Calculated properties

According to DFT-PBE, WSnS4 (space group Cmmm) (at 3 GPa) has an electronic DOS in a window of about ±0.2 eV centered on the Fermi energy of 0.452 states/eV per atom.

According to revPBE, LuTiTeO₆ (space group P312, No. 149) has an electronic DOS in a window of about ±0.2 eV centered on the Fermi energy of 0.494 states/eV per atom.

According to DFT (LDA), BaSnO₂S (space group P4/mmm, No. 123) (at 3 GPa) (remark: doubtful) has an electronic DOS in a window of about ±0.2 eV centered on the Fermi energy of 0.091 states/eV per atom.

At the MS2 level, TiTa₂Nb₂Ru₅ (space group P4/mmm, No. 123) (at 7.5 GPa) shows an electronic DOS in a window of about ±0.2 eV centered on the Fermi energy of 0.864 states/eV per atom.

At the SCAN level, LiB (lithium monoboride) (space group P6₃/mmc, No. 194) shows an electronic DOS in a window of about ±0.2 eV centered on the Fermi energy of 0.132 states/eV per atom.

According to DFT (LDA), AlVC₂ (space group P3m1, No. 156) (+2% biaxial strain in the (0001) plane, other dimensions held) has an electronic DOS in a window of about ±0.2 eV centered on the Fermi energy of 0.288 states/eV per atom.

At the DFT-PBE level, Ga₂CO (space group P3m1, No. 156) shows an electronic DOS in a window of about ±0.2 eV centered on the Fermi energy of 0.121 states/eV per atom.

According to DFT-PBE, La₂PtSiO₆ (space group P4/mmm, No. 123) (remark: doubtful) has an electronic DOS in a window of about ±0.2 eV centered on the Fermi energy of 0.100 states/eV per atom.

According to DFT-PBE, MnFe2Co (space group P2/m) (+1% biaxial strain in the (001) plane) has an electronic DOS in a window of about ±0.2 eV centered on the Fermi energy of 1.182 states/eV per atom, a spin polarization near the Fermi level of 36.41 %, a max. atomic spin moment ms of 2.320 μB, an energy relative to the unstrained structure of 2.016 meV/atom and an average in-plane normal stress (+ tensile, − compressive) of 2.863 GPa.

At the DFT (LDA) level, GaSnN₂ (space group R3̄m, No. 166) (at 7.5 GPa) shows an electronic DOS in a window of about ±0.2 eV centered on the Fermi energy of 0.206 states/eV per atom and an average Fermi velocity of 8.687 10⁵ m/s.

At the DFT-PBEsol level, Ti4CN (space group I-4m2) (+0.5% biaxial strain in the (001) plane) shows an electronic DOS in a window of about ±0.2 eV centered on the Fermi energy of 0.533 states/eV per atom, an energy relative to the unstrained structure of 0.885 meV/atom and an average in-plane normal stress (+ tensile, − compressive) of 2.267 GPa.

According to DFT-PBEsol, Pd2Co3 (space group R-3m) (-0.8% biaxial strain in the (001) plane) has an electronic DOS in a window of about ±0.2 eV centered on the Fermi energy of 0.975 states/eV per atom, a spin polarization near the Fermi level of -66.64 %, a max. atomic spin moment ms of 1.878 μB, an energy relative to the unstrained structure of 2.268 meV/atom and an average in-plane normal stress (+ tensile, − compressive) of -3.744 GPa.